Simulation summary

Q: What does DFT (r2SCAN) give for the (001) surface of NaHf4P5 in I4/m?
A: The surface energy is 0.69 J m⁻².

Q: What does DFT (r2SCAN) give for monoclinic Ba2HIO6 in Cm?
A: The D_calc is 5.61 g/cm^3, the energy above the convex hull of competing phases is 1 meV/atom and the cohesive energy is 4.23 eV atom⁻¹.

Q: What does r²SCAN+rVV10 give for cubic BiTl in Pm-3m?
A: The V/N is 30.0 Å³ per atom.

Q: What does our DFT code (PBE) give for Ti Σ7(21-30) with Ca and Ni?
A: The grain boundary energy is -0.308 J m⁻² and the grain-boundary segregation energy E_seg is -1.06 eV per solute.

Task: estimate the DFT (r2SCAN) result for NiRhIr2 in I-4m2.
Answer: V/N 13.3 Å³ per atom

Q: What does r²SCAN+rVV10 give for cubic PdBa (100) in Fm-3m?
A: The surface energy is 0.50 J m⁻².

Q: What does hybrid DFT (HSE06) give for orthorhombic Cu3TaPo2Te2 in Cmm2?
A: The calculated VBM–CBM gap is 1.45 eV.

Q: What does r²SCAN+rVV10 give for orthorhombic ThCuTlSe3 (010) in Cmcm?
A: The semilocal ionization energy is 4.59 eV and the electron affinity at the semilocal level is 2.73 eV.

Q: What does our DFT code (LDA) give for ⅔ As + ⅓ P on Ge(111) at +0.7% strain (remark: counted from the hydrogen-terminated face)?
A: The change in surface stress is 2.50 N/m.

Q: What does our DFT code (r²SCAN) give for GaSb with 40% AlSb, doped with 10^18.85 cm⁻³ Be, grown at 400 °C with anion share 0.85 and 10^−3 bar of hydrogen, annealed at 350 °C?
A: The log10 of the p-type carrier density in 1/cm³ is 18.85, the acceptor ionisation energy is 0.0177 eV and the supersaturation (μ − μ_sat) is -0.393 eV.

Task: estimate the DFT (r2SCAN) result for monoclinic Au3Ag2S5 in C2/m.
Answer: ΔEf -0.12 eV atom⁻¹

Q: What does DFT (r2SCAN) give for tetragonal Pd2Tm5Sb in I4/mcm?
A: The ΔEf is -0.86 eV atom⁻¹.

Task: estimate the DFT code (r²SCAN) result for Zn-doped GaAs (10^18.06 cm⁻³) grown at 800 °C with an anion share of 0.15.
Answer: log10 of the p-type carrier density in 1/cm³ 18.00, log₁₀ solid solubility (cm⁻³) 20.10 and supersaturation (μ − μ_sat) -0.868 eV

Task: estimate the r²SCAN+rVV10 result for hexagonal ThGe2 in P6/mmm.
Answer: calculated VBM–CBM gap 0.00 eV

Task: estimate the G0W0 from r²SCAN result for monoclinic TlSbF8 in P2_1.
Answer: bandgap calculated with G0W0 5.30 eV

Q: What does our DFT code (PBE) give for Ti on 2-plane AlP on GaP(110)?
A: The electron SBH is 1.74 eV, the separation work is 2.15 J m⁻² and the S parameter for Fermi-level pinning is 0.11.

Q: What does DFT (r2SCAN) give for NdIrGe3 in I4mm?
A: The ΔEf is -0.71 eV atom⁻¹.

Task: estimate the DFT (r2SCAN) result for rhombohedral Re2MgSr4O12 in R-3.
Answer: V/N 13.1 Å³ per atom

Q: What does DFT (r2SCAN) give for tetragonal Os2CeB2 (001) in I4/mmm?
A: The surface energy is 1.38 J m⁻².

Task: estimate the HSE (25% exact exchange, 33% in cubic BN) result for as-grown diamond (C) with 10^19.7 cm⁻³ B doping (growth temperature 1700 °C).
Answer: acceptor ionisation energy 0.318 eV

Task: estimate the PBE hop and exchange barriers with kinetic Monte Carlo result for Pd/Rh(100) (T = 440 K, F = 0.1 ML/s).
Answer: fraction of atoms incorporated into the seed layer by exchange 0.0 %

Q: What does hybrid DFT (HSE06) give for orthorhombic LuLaSeS2 in Pnma?
A: The calculated minimum direct energy gap is 2.71 eV.

Task: estimate the DFT (PBE) result for cubic InCo4Y in F-43m.
Answer: calculated VBM–CBM gap 0.00 eV

Task: estimate the DFT (PBE) result for tetragonal Ga4Ir3LiCs2 (001) in I4/mmm.
Answer: surface energy 0.02 J m⁻²

Q: What does DFT (r2SCAN) give for hexagonal Pt2W in P6_3/mmc (nonmagnetic calculation)?
A: The ΔEf is -0.15 eV atom⁻¹.

Q: What does VASP (PBEsol) give for Si doped with B at 1×10¹⁷ cm⁻³ under −0.55% strain (remark: the next with an even envelope)?
A: The splitting ΔE to the next level is 15.3 meV.

Q: What does DFT (PBEsol) give for Al3GaAs4/GaAs (cation first, ε = −1.2% in GaAs)?
A: The absolute barrier strain is 1.40 %.

Q: What does r²SCAN+rVV10 give for Heusler BiPd2Y (110)?
A: The workfunction is 3.81 eV.

Q: What does DFT (r2SCAN) give for tetragonal Ga2NiZr in I4mm?
A: The D_calc is 7.87 g/cm^3, the energy above the convex hull of competing phases is 13 meV/atom, the cohesive energy is 4.63 eV atom⁻¹ and the D(EF) is 0.37 per eV per atom.

Q: What does r²SCAN+rVV10 give for tetragonal PbBr in I4/mmm?
A: The calculated VBM–CBM gap is 0.00 eV.

Q: What does DFT (r2SCAN) give for tetragonal NbGaSr2O6 in I4/m?
A: The net spin moment is 0.00 μB/atom.

Task: estimate the DFT code (r²SCAN) result for 4H-SiC, doped with 10^17 cm⁻³ B, grown at 1425 °C with anion share 0.8 (remark: an upper limit).
Answer: log₁₀(compensating charge density/cm⁻³) 12